According to r2SCAN+rVV10, IrLa4S3 [I4/mmm, no. 139] has an electric field gradient (EFG) Vzz at iridium nuclei of 45.8 ×10²¹ V/m², a quadrupole asymmetry parameter for iridium of 0.00, a size of the Ir NMR quadrupolar coupling CQ of 903 MHz and a highest Ir NQR frequency of 452 MHz.

According to r2SCAN meta-GGA, IrHgCsF6 [P312, no. 149] has an electric field gradient (EFG) Vzz at mercury nuclei of 18.3 ×10²¹ V/m² and a quadrupole asymmetry parameter for mercury of 0.00.

At the r2SCAN meta-GGA level, Al3Pd2Ir [P4/mmm, no. 123] shows an electric field gradient (EFG) Vzz at iridium nuclei of 3.24 ×10²¹ V/m², a quadrupole asymmetry parameter for iridium of 0.00, a size of the Ir NMR quadrupolar coupling CQ of 64.0 MHz and a highest Ir NQR frequency of 32.0 MHz.

At the r2SCAN meta-GGA level, TaAuS2 [P-6m2, no. 187] shows an electric field gradient (EFG) Vzz at gold nuclei of -39.3 ×10²¹ V/m², a quadrupole asymmetry parameter for gold of 0.00, a size of the Au NMR quadrupolar coupling CQ of 520 MHz and a highest Au NQR frequency of 260 MHz.

At the r2SCAN meta-GGA level, InIrCu2 [P4/mmm, no. 123] shows an electric field gradient (EFG) Vzz at iridium nuclei of -11.9 ×10²¹ V/m² and a quadrupole asymmetry parameter for iridium of 0.00.

At the r2SCAN meta-GGA level, Pt4SrGe2 [P42/mnm, no. 136] shows an electric field gradient (EFG) Vzz at platinum nuclei of -7.27 ×10²¹ V/m² and a quadrupole asymmetry parameter for platinum of 0.53.

According to r2SCAN+rVV10, PtSr2Ba [Cmcm, no. 63] has an electric field gradient (EFG) Vzz at platinum nuclei of -18.2 ×10²¹ V/m² and a quadrupole asymmetry parameter for platinum of 0.60.

According to r2SCAN+rVV10, La2PdPtSb2 [P3m1] has an electric field gradient (EFG) Vzz at platinum nuclei of 34.4 ×10²¹ V/m² and a quadrupole asymmetry parameter for platinum of 0.00.

At the r2SCAN meta-GGA level, In2SrBa8 [Imm2, no. 44] shows an electric field gradient (EFG) Vzz at strontium nuclei of -1.85 ×10²¹ V/m², a quadrupole asymmetry parameter for strontium of 0.74, a size of the Sr NMR quadrupolar coupling CQ of 13.6 MHz, a highest Sr NQR frequency of 2.17 MHz, an electric field gradient (EFG) Vzz at indium nuclei of 4.60 ×10²¹ V/m² and a quadrupole asymmetry parameter for indium of 0.16.

At the r2SCAN meta-GGA level, CaY5Mg4 [P4/mmm] shows an electric field gradient (EFG) Vzz at calcium nuclei of -0.83 ×10²¹ V/m², a quadrupole asymmetry parameter for calcium of 0.32, a size of the Ca NMR quadrupolar coupling CQ of 0.816 MHz and a highest Ca NQR frequency of 0.173 MHz.

According to r2SCAN meta-GGA, Mg2Y2Ca [Cmcm, no. 63] has an electric field gradient (EFG) Vzz at calcium nuclei of 1.56 ×10²¹ V/m², a quadrupole asymmetry parameter for calcium of 0.16, a size of the Ca NMR quadrupolar coupling CQ of 1.54 MHz and a highest Ca NQR frequency of 0.329 MHz.

At the r2SCAN meta-GGA level, Zn6Pt3Ba2 [P-62m, no. 189] shows an electric field gradient (EFG) Vzz at platinum nuclei of -20.2 ×10²¹ V/m² and a quadrupole asymmetry parameter for platinum of 0.26.

At the r2SCAN meta-GGA level, AlAu4Cu2 [I4/mmm, no. 139] shows an electric field gradient (EFG) Vzz at gold nuclei of 14.7 ×10²¹ V/m² and a quadrupole asymmetry parameter for gold of 0.60.

According to r2SCAN meta-GGA, Al2Au3Mg3 [P63/mcm, no. 193] has an electric field gradient (EFG) Vzz at gold nuclei of 2.64 ×10²¹ V/m² and a quadrupole asymmetry parameter for gold of 0.53.

At the r2SCAN meta-GGA level, Sc4RhAu2Zn [R-3m] shows an electric field gradient (EFG) Vzz at gold nuclei of 2.60 ×10²¹ V/m², a quadrupole asymmetry parameter for gold of 0.00, a size of the Au NMR quadrupolar coupling CQ of 34.5 MHz and a highest Au NQR frequency of 17.2 MHz.

At the r2SCAN meta-GGA level, Sn4Au2Ni [R-3m, no. 166] shows an electric field gradient (EFG) Vzz at gold nuclei of -8.07 ×10²¹ V/m² and a quadrupole asymmetry parameter for gold of 0.03.